## NaH3Se2O6 (P21/c)
r²SCAN shifted to the HSE06 gap results
n(0): 1.72
electronic contribution to the dielectric constant: 2.97
index of refraction n for 589 nm light: 1.75
long-wavelength Δn: 0.048
Δn at 589 nm: 0.053
Abbe coefficient: 41

## C8H12O2S (No. 4)
r²SCAN+rVV10 results
Vzz at the S nucleus: -1.88 ×10²¹ V/m²
EFG asymmetry parameter η at the S site: 0.10
magnitude of the S quadrupole coupling constant: 3.15 MHz
highest ν_NQR(S): 1.58 MHz

## SnGa2Se4 (No. 66)
DFT-r2SCAN results
r2SCAN-calculated gap in the absence of spin-orbit effects: 1.63 eV

## ZnCs2PH (No. 11)
r²SCAN+rVV10 results
average electron effective mass: 0.68 m_0

## PtKF6 (No. 166)
DFT-r2SCAN results
formation enthalpy: -1.93 eV atom⁻¹

## C12H10CuN6S2 (No. 15)
r²SCAN+rVV10 results
formation enthalpy: 0.01 eV atom⁻¹

## HgCuPO4 (No. 12)
DFT-HSE06 results
largest unsigned sphere-projected magnetic moment among copper sites: 0.76 μB

## PbK2F4 (No. 55)
DFT-r2SCAN results
average electron effective mass: 0.96 m_0

## Ca3Cu4Sb4 (P-3m1)
DFT-r2SCAN results
ε2 at 0.5 eV excluding the intraband (Drude) term: 10
ε2 at 0.75 eV excluding the intraband (Drude) term: 11
ε2 at 1 eV excluding the intraband (Drude) term: 7.3
ε2 at 1.25 eV excluding the intraband (Drude) term: 6.4
ε2 at 1.5 eV excluding the intraband (Drude) term: 12
ε2 at 2 eV excluding the intraband (Drude) term: 13

## Ir2NiCa2 (No. 71)
DFT-r2SCAN results
ε2 at 0.5 eV excluding the intraband (Drude) term: 8.8
ε2 at 0.75 eV excluding the intraband (Drude) term: 16
ε2 at 1 eV excluding the intraband (Drude) term: 17
ε2 at 1.25 eV excluding the intraband (Drude) term: 16
ε2 at 1.5 eV excluding the intraband (Drude) term: 14
ε2 at 2 eV excluding the intraband (Drude) term: 12

## C12H8AgF3N2O4S (No. 2)
r²SCAN+rVV10 shifted to the HSE06 gap results
n(0): 1.72
electronic contribution to the dielectric constant: 2.98
index of refraction n for 589 nm light: 1.77
long-wavelength Δn: 0.228
Δn at 589 nm: 0.259
Abbe coefficient: 23

## Sr2Ca2Mn3FeO12 (Pm)
r²SCAN+U results
magnetization: 0.38 T
spin polarization at the Fermi level: 88 %

## AlCrWO6 (P-31c)
r²SCAN+U results
average volume per atom: 9.9 Å^3/atom

## Y4TeS3 (P63/mmc)
DFT-r2SCAN results
plasma frequency ωp: 2.57 eV
Fermi-surface rms average of vF: 4.25 ×10⁵ m/s
product of resistivity and mean free path: 34.7 ×10⁻¹⁶ Ω m²
lowest plasma frequency ωp: 1.52 eV
largest principal plasma frequency: 2.96 eV
ρλ product along the best axis: 27.0 ×10⁻¹⁶ Ω m²

## RhMg2 (No. 63)
DFT-r2SCAN results
plasma frequency ωp: 4.83 eV
Fermi-surface rms average of vF: 7.26 ×10⁵ m/s
product of resistivity and mean free path: 16.1 ×10⁻¹⁶ Ω m²
lowest plasma frequency ωp: 3.82 eV
largest principal plasma frequency: 5.72 eV
ρλ product along the best axis: 11.9 ×10⁻¹⁶ Ω m²

## Ho4Ni11In20 (C2/m)
DFT-r2SCAN results
average volume per atom: 18.7 Å^3/atom